Calculations on the removal of one surface atom as Ru(g) on clean RuAl(110) slab (lateral cell area of 1.00 nm²) with rev-vdW-DF2//r2SCAN+rVV10 (remark: not checked against measurements; an upper bound; r2SCAN+rVV10's magnetism here may be an artefact) yield a lowest removal energy found among the sites, with any ligands supplied by the surface of 7.73 eV.

Calculations on the removal of one surface atom as AlCl3(g) on initially bare amorphous Al₂O₃ surface at an adsorbed HCl coverage of 5.4 nm⁻² (lateral cell area of 1.11 nm²) with r2SCAN+rVV10 (remark: not checked against measurements; a rebuilt layer, which a real surface needn't reach; an upper bound; one patch of a glass that a learned potential made) yield a lowest removal energy found among the sites, with any ligands supplied by the surface of 2.99 eV.

Calculations on the removal of one surface atom as SiBr2(g) on Si(110), with one H on each top Si atom, after replacing 4.8 H per nm² by Br (1.25 nm² cell) with r2SCAN+rVV10 (remark: not checked against measurements; an upper bound) yield a lowest removal energy found among the sites, with any ligands supplied by the surface of 5.19 eV.

Calculations on the removal of one surface atom as SiF4(g) on α-cristobalite SiO2(101) with 4.9 F per nm², after replacing 2.5 O per nm² by 2 F each (1.63 nm² cell) with r2SCAN+rVV10 (remark: not checked against measurements; an upper bound) yield a lowest removal energy found among the sites, with any ligands supplied by the surface of 6.33 eV.

With HSE06//r2SCAN+rVV10, we obtain for the removal of one surface atom as SiF(g) on Si0.5Ge0.5(100), with OH on each dimer's Si and H on its Ge, on alternate sides of the row, after replacing 1.6 OH per nm² by F (lateral cell area of 1.23 nm²) (remark: not checked against measurements; an upper bound; one random arrangement of the alloy) a lowest removal energy found among the sites, with any ligands supplied by the surface of 5.54 eV.

Calculations on the removal of one surface atom as CuCl(g) on Cl adsorbed on clean Cu(100), coverage 1.0 nm⁻² (lateral cell area of 1.01 nm²) with RPBE//r2SCAN+rVV10 (remark: not checked against measurements; an upper bound) yield a lowest removal energy found among the sites, with any ligands supplied by the surface of 2.84 eV.

With rev-vdW-DF2//r2SCAN+rVV10, we obtain for the removal of one surface atom as GeF2(g) on Ge(100)-p(2×2) + 6.3 HF/nm², adsorbed on the bare buckled-dimer surface (lateral cell area of 1.28 nm²) (remark: not checked against measurements; a rebuilt layer, which a real surface needn't reach; an upper bound) a lowest removal energy found among the sites, with any ligands supplied by the surface of 1.67 eV.

With HSE06//r2SCAN+rVV10, we obtain for the removal of one surface atom as H2O(g) on surface formed by adsorbing HCl on bare rutile TiO₂(110) at an areal density of 5.2 nm⁻² (lateral cell area of 1.15 nm²) (remark: not checked against measurements; a rebuilt layer, which a real surface needn't reach; an upper bound; sensitive to the slab's thickness) a lowest removal energy found among the sites, with any ligands supplied by the surface of 0.93 eV.

With RPBE//r2SCAN+rVV10, we obtain for the removal of one surface atom as ZnCl2(g) on rearranged OH-terminated amorphous InGaZnO₄ after adsorption of 5.2 HCl/nm² (lateral cell area of 1.16 nm²) (remark: not checked against measurements; a rebuilt layer, which a real surface needn't reach; an upper bound; one patch of a glass that a learned potential made) a lowest removal energy found among the sites, with any ligands supplied by the surface of 1.13 eV.

With r2SCAN+rVV10, we obtain for the removal of one surface atom as Al(g) on S adsorbed on clean Al(110), coverage 8.9 nm⁻² (lateral cell area of 0.90 nm²) (remark: not checked against measurements; a rebuilt layer, which a real surface needn't reach; an upper bound) a lowest removal energy found among the sites, with any ligands supplied by the surface of 3.58 eV.

Calculations on the removal of one surface atom as TiBr4(g) on Br/TiN(100) with 16.8 Br atoms nm⁻² adsorbed on the originally clean surface (lateral cell area of 0.71 nm²) with RPBE//r2SCAN+rVV10 (remark: not checked against measurements; a rebuilt layer, which a real surface needn't reach; an upper bound; the slab may be too thin) yield a lowest removal energy found among the sites, with any ligands supplied by the surface of -1.71 eV.

Calculations on the removal of one surface atom as HfCl4(g) on hydroxylated monoclinic HfO2(-111), with 2.3 terminal OH and 2.3 bridging OH per nm², after adsorbing 4.6 HCl per nm² (1.31 nm² cell) with rev-vdW-DF2//r2SCAN+rVV10 (remark: not checked against measurements; an upper bound) yield a lowest removal energy found among the sites, with any ligands supplied by the surface of 5.76 eV.

With RPBE//r2SCAN+rVV10, we obtain for the removal of one surface atom as RuBr4(g) on initially bare Ru(0001), after adsorbing 5.3 Br per nm² (0.76 nm² cell) (remark: not checked against measurements; an upper bound) a lowest removal energy found among the sites, with any ligands supplied by the surface of 8.20 eV.

With r2SCAN+rVV10, we obtain for the removal of one surface atom as PCl3(g) on Cl/InP(110) with 2.7 Cl atoms nm⁻² adsorbed on the originally clean surface (lateral cell area of 1.47 nm²) (remark: not checked against measurements; a rebuilt layer, which a real surface needn't reach; an upper bound) a lowest removal energy found among the sites, with any ligands supplied by the surface of 4.62 eV.

Calculations on the removal of one surface atom as H2O(g) on initially bare C-type (bixbyite) In₂O₃(111) after HF adsorption to a surface coverage of 1.7 per square nanometer (lateral cell area of 1.78 nm²) with RPBE//r2SCAN+rVV10 (remark: not checked against measurements; an upper bound) yield a lowest removal energy found among the sites, with any ligands supplied by the surface of 1.88 eV.